In2 Ir1 Sr1 in Cmcm, No. 63 | HSE06 (remark: doubtful: it includes the strain energy of another functional's geometry) | energy of formation: -0.48 eV per atom
C3 Sc2 W2 in C2/m, No. 12 | r²SCAN | energy of formation: -0.57 eV per atom
Co3 Cu1 in P3m1, No. 156 | BEEF-vdW (remark: doubtful: it includes the strain energy of another functional's geometry) | energy of formation: 0.08 eV per atom
Mo1 S1 Se3 W1 in P2/m, No. 10 | r²SCAN+rVV10 (remark: doubtful: it includes the strain energy of another functional's geometry) | energy of formation: -0.76 eV per atom